According to r2SCAN+rVV10, an unsupported (101) nanosheet comprising 2 cationic layers of t-Hf0.5Zr0.5O2 (P42/nmc) (planes indexed in a 3.6 × 3.6 × 5.2 Å lattice, alternating hafnium and zirconium planes, 2 F replacing oxygen at each of 4 site(s) per 45 Å² per face) (remark: not checked against measurements; the film left that phase as it relaxed, and what it became depends on the search) has a mean Bader charge of the cations in cation layer 1 from the higher-vacuum-level face of 2.76 e and a mean Bader charge of the cations in cation layer 2 from the higher-vacuum-level face of 2.76 e.